Computed values

Crystal & Space group & Case & Method & Remark & Result & experiment \\
\hline
WMoS4 & P-6m2 & +2.4% biaxial strain in the (0001) plane & vdW-DF & - & V/N 20.5 Å^3/atom & - \\
Cu₂TaCo₃ & Cm & - & WC & doubtful: it includes the strain energy of another functional's geometry & E_form 0.09 eV/atom & - \\
CrCoNi2B4 & Pm & -1.5% biaxial strain in the (001) plane & LDA & - & average DOS within approximately ±0.2 eV of the Fermi level 0.555 states/eV per atom & - \\
Sb4Ga2Se6Te3 & - & sheet, +4% biaxial strain in its plane & PBE+D3 & - & calculated smallest valence-to-conduction band gap at the same k-point 0.916 eV & - \\
NiCu₅ & P4/mmm & - & PET-OMat-S (machine-learned potential) & - & V/N 11.6 Å^3/atom & - \\
RuPtS₄ & Cmmm & at 6 GPa & PBE & - & V/N 17.5 Å^3/atom & - \\
Cr2CN & P-6m2 & +2.4% biaxial strain in the (10-10) plane, other dimensions held & PBEsol & - & average DOS within approximately ±0.2 eV of the Fermi level 0.499 states/eV per atom; E_strained − E_unstrained 26.69 meV atom⁻¹; average in-plane stress (tensile positive) 21.42 GPa & - \\
TiVSi₂ & Pmm2 & +2.4% biaxial strain in the (010) plane, other dimensions held & PBEsol & - & average DOS within approximately ±0.4 eV of the Fermi level 0.738 states/eV per atom & - \\
Ba₄BiAs & Cmcm & - & PBE & - & cell parameter a 7.374 Å; b lattice parameter 18.62 Å; lattice constant c 7.424 Å; crystal density 5.430 g/cm3; ⟨d_NN⟩ 3.479 Å; minimum distance from Ba to its nearest neighbors 3.402 Å & - \\
anti-NiAs-type NbN & - & started as NiAs type & r²SCAN & - & crystal density 8.191 g/cm3; ⟨d_NN⟩ 2.234 Å; cell parameter a 2.925 Å; lattice constant c 5.849 Å; shortest interatomic distance involving Nb 2.234 Å & a = 2.968, c = 5.549 Å (δ', anti-NiAs type, 298 K); NbN (phase not stated): density 8.41 g/cm³ (X-ray) \\
B₆NP₃Sb₂ & P3m1 & - & PBE & - & E_form 0.19 eV/atom & - \\
hexagonal Gd₂O₃ & P3̄m1 & -1% biaxial strain in the (0001) plane & PBEsol & - & hole effective mass m_h* harmonically averaged over directions 1.031 m_0; maximum spin magnetic moment on a single atom 6.777 Bohr magnetons; E_strained − E_unstrained 2.488 meV atom⁻¹; average in-plane stress (tensile positive) -2.886 GPa & - \\
Mn₂Fe₂CoNi₃ & P4mm & +3% biaxial strain in the (001) plane, other dimensions held & PET-OMat-S (machine-learned potential) & - & E_strained − E_unstrained 12.43 meV atom⁻¹; average in-plane stress (tensile positive) 4.247 GPa & - \\
Hf3VC2N2 & P3m1 & on the lattice of Nb3VC2N2 & PBEsol & - & ⟨d_NN⟩ 2.170 Å; mean Hf-site bond distance (CN = 6) 2.231 Å & - \\
Al₂SbAs & P4̄m2 & - & r²SCAN & - & calculated smallest valence-to-conduction band gap at the same k-point 1.053 eV & - \\
cubic Rb₃Bi & Fm3̄m & - & PBEsol & - & cell parameter a 8.914 Å; crystal density 4.364 g/cm3; ⟨d_NN⟩ 3.860 Å & a = 8.98 Å (BiF3 type, phase stable above 503 K), density 4.27 g/cm³ (cubic, X-ray density) \\
MnFe₂CoNi₈ & Pmm2 & +1.2% uniaxial strain along [010] & PBE & - & total magnetic moment per atom 1.30 μ_B/atom & - \\
Mg₆ZnO₇ & R3̄m & +1% uniaxial strain along [11-20] & MACE-MPA-0 (machine-learned potential) & - & E_strained − E_unstrained 0.779 meV atom⁻¹; uniaxial stress (+ tensile, − compressive) 2.546 GPa & - \\
WPdSi & I4mm & - & PBE & - & E_form 0.00 eV/atom & - \\
SnSi₄C & P3m1 & - & MACE-MPA-0 (machine-learned potential) & doubtful: it relaxed to a cell whose proportions differ from the given one's by over 8%; without LO-TO splitting & highest phonon wavenumber at q = 0 (without LO–TO splitting) 626 cm^-1 & - \\
CaCu5-type LaCu₅ & P6/mmm & - & r²SCAN & - & average DOS within approximately ±0.2 eV of the Fermi level 0.656 states/eV per atom & - \\
Gd₂AuBi₄ & P4̄m2 & - & PBEsol & - & cell parameter a 4.566 Å; lattice constant c 9.414 Å; crystal density 11.40 g/cm3; ⟨d_NN⟩ 3.025 Å & - \\
TiZrO₄ & Cmmm & - & LDA & doubtful & average electron effective mass 0.92 m_0 & - \\
K4PtNiH4 & P4/mmm & -1% uniaxial strain along [110] & PBE & doubtful: the gap is so narrow that the bands may be crossed or inverted & calculated VBM–CBM gap 0.03 eV & - \\